DFT results

Compound	System	Method	Remark	NQCC C_Q for ²H [MHz]	Asymmetry parameter η of the electric field gradient tensor
non-crystalline In–Ga–Zn oxide with [In]:[Ga]:[Zn] = 1:1:2	H atom (neighbours Zn at 1.64 Å (which has 4 O), Zn at 1.79 Å (3 O); nearest O at 2.58 and 2.73 Å) at an O vacancy holding one H (charge -1; as H on metal; the missing O was bonded to 1 In and 3 Zn; nearest metals Zn at 1.7 Å, In at 1.8 Å, Zn at 2.2 Å, Zn at 2.5 Å and Zn at 3.5 Å)	DFT-r2SCAN	such values missed their lab check, which had only other elements; a learned potential made the glass; it may ionize in a larger cell; metals trap two of the electrons, and in HSE06 such forms are almost never as stable as charge +1	0.069	0.06
amorphous In-Ga mixed oxide with a molar In-to-Ga ratio of 2:1	H atom (neighbours Ga at 1.53 Å (which has 3 O), In at 2.42 Å (5 O); nearest O at 2.45 and 2.56 Å; H at 2.17 Å) at an O vacancy holding two H (charge 0; as two H on metals; the missing O was bonded to 2 In and 2 Ga; nearest metals In at 1.9 Å, Ga at 2.1 Å, In at 2.1 Å, Ga at 2.9 Å and Ga at 3.4 Å)	HSE06 on r2SCAN geometries	such values missed their lab check, which had only other elements; a learned potential made the glass; includes a lasting rearrangement of the glass	0.084	0.09
non-crystalline In–Ga–Zn oxide with [In]:[Ga]:[Zn] = 2:1:2	H atom (neighbours In at 1.83 Å (which has 5 O), In at 2.22 Å (5 O); nearest O at 2.49 and 2.52 Å) at interstitial H (charge -1; as H on metal; nearest metals In at 1.8 Å, In at 2.2 Å, Ga at 2.7 Å, Zn at 2.8 Å and Ga at 2.9 Å)	HSE06 on r2SCAN geometries	such values missed their lab check, which had only other elements; a learned potential made the glass; usually not the lowest form at this charge	0.044	0.29
amorphous In-Zn oxide (In:Zn = 1:3)	H atom (of a hydroxyl; nearest O at 0.971 and 2.02 Å; its O has Zn at 2.01 Å (which has 4 O), Zn at 2.01 Å (5 O), Zn at 2.04 Å (4 O)) at interstitial H (charge +1; as a hydroxyl; nearest metals Zn at 2.2 Å, Zn at 2.3 Å, Zn at 2.5 Å, Zn at 2.7 Å and Zn at 2.7 Å)	DFT-r2SCAN	such values missed their lab check, which had only other elements; a learned potential made the glass	0.278	0.04
amorphous In-Ga-Zn oxide (In:Ga:Zn = 4:2:3)	H atom (neighbours Zn at 1.58 Å (which has 3 O), Ga at 1.76 Å (4 O); nearest O at 2.35 and 2.44 Å) at an O vacancy with one H 3.7 Å away (charge -1; as H on metal; the missing O was bonded to 1 In, 1 Ga and 2 Zn; the metals nearest to the vacant site are Zn at 1.6 Å, In at 2.0 Å, In at 2.2 Å, Zn at 2.3 Å and Ga at 3.0 Å)	DFT-r2SCAN	such values missed their lab check, which had only other elements; a learned potential made the glass; it may ionize in a larger cell; metals trap two of the electrons, and in HSE06 such forms are almost never as stable as charge +1	0.088	0.20
non-crystalline In–Ga–Zn oxide with [In]:[Ga]:[Zn] = 2:1:3	H atom (of a hydroxyl; nearest O at 0.984 and 1.91 Å; its O has Zn at 2.10 Å (which has 4 O), In at 2.24 Å (6 O), In at 2.30 Å (6 O)) at interstitial H (charge +1; as a hydroxyl; nearest metals Zn at 2.4 Å, Zn at 2.4 Å, In at 2.5 Å, In at 2.6 Å and In at 2.7 Å)	HSE06 on r2SCAN geometries	such values missed their lab check, which had only other elements; a learned potential made the glass	0.241	0.07
amorphous Ga2O3	H atom (neighbours Ga at 1.58 Å (which has 4 O); nearest O at 2.57 and 2.62 Å; H at 2.26 Å) at an O vacancy holding two H (charge 0; as two H on metals; the missing O was bonded to 3 Ga; nearest metals Ga at 1.8 Å, Ga at 1.9 Å, Ga at 2.0 Å, Ga at 2.8 Å and Ga at 3.2 Å)	HSE06 on r2SCAN geometries	such values missed their lab check, which had only other elements; a learned potential made the glass	0.073	0.05
non-crystalline In–Ga–Zn oxide with [In]:[Ga]:[Zn] = 1:3:2	H atom (neighbours In at 1.88 Å (which has 5 O), In at 1.95 Å (4 O); nearest O at 2.84 and 2.85 Å) at an O vacancy holding one H (charge +1; as H on metal; the missing O was bonded to 2 In and 1 Ga; nearest metals In at 1.9 Å, In at 2.1 Å, Ga at 2.8 Å, Zn at 3.3 Å and Ga at 3.4 Å)	HSE06 on r2SCAN geometries	such values missed their lab check, which had only other elements; a learned potential made the glass	0.067	0.15